First-principles data

Compound; Space group; Functional; Result; observed
matlockite-type barium hydride chloride; -; DFT (r2SCAN); "density ρ 4.12 g/cm3; energy above the lowest-energy combination of other phases -42 meV atom⁻¹; cohesive energy 3.75 eV/atom"; density = 4.08 g/cm³ (PbClF type, 298 K)
orthorhombic SbHCO; Pmn21; DFT (r2SCAN); "density ρ 5.10 g/cm3; energy above the lowest-energy combination of other phases 774 meV atom⁻¹; cohesive energy 3.73 eV/atom"; -
hexagonal ZrNiAl intermetallic; P-62m; DFT (PBEsol); "density ρ 6.29 g/cm3; DOS at the Fermi level 0.40 per eV per atom"; -
cubic rubidium magnesium cadmium iodide Rb2MgCdI6; Fm-3m; r2SCAN+rVV10; "density ρ 4.46 g/cm3; energy above the lowest-energy combination of other phases 79 meV atom⁻¹; cohesive energy 2.55 eV/atom"; -
tetragonal magnesium mercury antimonide Mg5Hg4Sb; P4/mmm; DFT (PBEsol); "density ρ 8.27 g/cm3; DOS at the Fermi level 0.33 per eV per atom"; -
triclinic nickel copper phosphide Ni3CuP8; P-1; DFT (r2SCAN); "density ρ 4.50 g/cm3; cohesive energy 4.06 eV/atom; DOS at the Fermi level 0.251 per eV per atom"; -
monoclinic AlHS2; Cc; DFT (r2SCAN); "density ρ 1.97 g/cm3; energy above the lowest-energy combination of other phases 22 meV atom⁻¹; cohesive energy 3.78 eV/atom"; -
hexagonal thorium bismuth antimonide Th5Bi3Sb; P63/mcm; r2SCAN+rVV10; "density ρ 11.66 g/cm3; energy above the lowest-energy combination of other phases -10 meV atom⁻¹; cohesive energy 5.48 eV/atom; DOS at the Fermi level 0.80 per eV per atom"; -
orthorhombic lithium beryllium nitride LiBeN; Pbcm; rev-vdW-DF2; density ρ 2.29 g/cm3; -
monoclinic diiodine pentoxide; C2; DFT (PBEsol); density ρ 5.39 g/cm3; I2O5 (P21/c): density = 4.98 g/cm³ (298 K)
orthorhombic antimonyl chloride; Pnma; r2SCAN+rVV10; "density ρ 4.31 g/cm3; energy above the lowest-energy combination of other phases 30 meV atom⁻¹; cohesive energy 3.63 eV/atom"; SbOCl (P21/c): density = 4.31 g/cm³ (directly measured density)
trigonal sodium strontium nitride Na2Sr2N; P-3m1; r2SCAN+rVV10; "density ρ 2.36 g/cm3; energy above the lowest-energy combination of other phases 11 meV atom⁻¹; cohesive energy 2.61 eV/atom; DOS at the Fermi level 0.37 per eV per atom"; -
trigonal MgNiPdSn2 intermetallic; P3m1; DFT (r2SCAN); "density ρ 7.65 g/cm3; energy above the lowest-energy combination of other phases 46 meV atom⁻¹; cohesive energy 3.77 eV/atom; DOS at the Fermi level 0.21 per eV per atom"; -
trigonal K3ICl4; P-3m1; DFT (r2SCAN); "density ρ 2.28 g/cm3; energy above the lowest-energy combination of other phases 25 meV atom⁻¹; cohesive energy 2.85 eV/atom"; -
trigonal Mg5TaO3N3; P31m; r2SCAN+rVV10; "density ρ 4.33 g/cm3; energy above the lowest-energy combination of other phases 147 meV atom⁻¹; cohesive energy 5.42 eV/atom"; -
orthorhombic KB2P2; Pmc21; DFT (r2SCAN); "density ρ 2.00 g/cm3; energy above the lowest-energy combination of other phases 224 meV atom⁻¹; cohesive energy 4.27 eV/atom; DOS at the Fermi level 0.24 per eV per atom"; -
tetragonal yttrium gallium germanide YGaGe; I41md; r2SCAN+rVV10; "density ρ 6.29 g/cm3; energy above the lowest-energy combination of other phases 28 meV atom⁻¹; cohesive energy 4.54 eV/atom; DOS at the Fermi level 0.22 per eV per atom"; -
monoclinic trisodium dithiophosphate; C2; r2SCAN+rVV10; "density ρ 2.24 g/cm3; cohesive energy 4.04 eV/atom"; -
Tc2Os; P63/mmc; DFT (r2SCAN); "density ρ 15.13 g/cm3; energy above the lowest-energy combination of other phases 21 meV atom⁻¹; cohesive energy 6.93 eV/atom; DOS at the Fermi level 0.83 per eV per atom"; -
orthorhombic LaRhIn2 intermetallic; Cmcm; DFT (r2SCAN); "density ρ 8.43 g/cm3; energy above the lowest-energy combination of other phases -47 meV atom⁻¹; cohesive energy 4.31 eV/atom; DOS at the Fermi level 0.40 per eV per atom"; -
tetragonal potassium silver vanadium sulfide KAg2VS4; I-42m; r2SCAN+rVV10; "density ρ 3.95 g/cm3; energy above the lowest-energy combination of other phases 19 meV atom⁻¹; cohesive energy 3.83 eV/atom"; -
tetragonal tungsten(VI) oxytetrachloride; I4; r2SCAN+D4; density ρ 3.97 g/cm3; density = 3.95 g/cm³ (tetragonal)
hexagonal rubidium scandium iodide RbScI3; P63/mmc; r2SCAN+rVV10; "density ρ 4.43 g/cm3; cohesive energy 3.35 eV/atom; DOS at the Fermi level 0.41 per eV per atom"; -
orthorhombic NaAlGeSe4; I222; r2SCAN+rVV10; "density ρ 3.95 g/cm3; energy above the lowest-energy combination of other phases -6 meV atom⁻¹; cohesive energy 3.65 eV/atom"; -
orthorhombic lutetium iridium germanide LuIrGe2; Cmcm; DFT (r2SCAN); "density ρ 11.33 g/cm3; energy above the lowest-energy combination of other phases 111 meV atom⁻¹; cohesive energy 5.47 eV/atom; DOS at the Fermi level 0.36 per eV per atom"; -
monoclinic RbIn(OH)4; C2; DFT (PBEsol); density ρ 4.02 g/cm3; -
In2TeCl6; Fm-3m; r2SCAN+rVV10; "density ρ 3.79 g/cm3; energy above the lowest-energy combination of other phases 398 meV atom⁻¹; cohesive energy 2.64 eV/atom"; -
LiPd2In; I4/mmm; DFT (r2SCAN); "density ρ 8.96 g/cm3; cohesive energy 3.68 eV/atom; DOS at the Fermi level 0.226 per eV per atom"; -
trigonal TlPb3Se3F; P3m1; r2SCAN+rVV10; "density ρ 8.34 g/cm3; energy above the lowest-energy combination of other phases 42 meV atom⁻¹; cohesive energy 3.52 eV/atom"; -
NaCaAs; Pnma; DFT (r2SCAN); "density ρ 2.89 g/cm3; energy above the lowest-energy combination of other phases 34 meV atom⁻¹; cohesive energy 3.03 eV/atom"; -
trigonal Cd2SeCl2; P-3m1; r2SCAN+D4; "density ρ 5.13 g/cm3; energy above the lowest-energy combination of other phases 44 meV atom⁻¹"; -
orthorhombic lanthanum yttrium iridium hydride LaYIr2H4; Amm2; DFT (r2SCAN); "density ρ 9.74 g/cm3; energy above the lowest-energy combination of other phases 36 meV atom⁻¹; cohesive energy 4.67 eV/atom; DOS at the Fermi level 0.11 per eV per atom"; -